First-principles data

formula	space group	system	functional	surface formation energy [J/m2]
Zr2Ta3Ge4	P21/c	(010) surface, 13.9 Å film	DFT-PBEsol	2.34
MgHf4Zn5	P4/mmm	(110) surface, 9.1 Å film	PET-MAD-S 1.6 (machine-learned potential)	1.75